{"formula": "TiFe", "sg": "Pm-3m", "xc": "HSEsol", "spin moment of Ti [μB]": 1.26, "spin moment of Fe [μB]": 2.62}
{"formula": "A15 Ti₃Ir", "sg": "Pm3̄n", "xc": "LAK", "spin moment of Ti [μB]": 0.37}
{"formula": "TiBr₂", "sg": "P3̄m1", "xc": "vdW-DF-cx", "spin moment of Ti [μB]": 1.20}
{"formula": "TiOBr", "sg": "Pmmn", "xc": "HSE06+D3", "spin moment of Ti [μB]": 0.67}
{"formula": "γ-TiAl", "sg": "P4/mmm", "xc": "LDA", "spin moment of Ti [μB]": 0.00}
{"formula": "half-Heusler TiNiSb", "xc": "revPBE", "spin moment of Ti [μB]": 0.00}
{"formula": "spinel LiTi2O4", "sg": "Fd-3m", "xc": "SCAN", "spin moment of Ti [μB]": 0.22}
{"formula": "half-Heusler TiCoSb", "xc": "revTPSS", "spin moment of Ti [μB]": 0.00, "spin moment of Co [μB]": 0.00}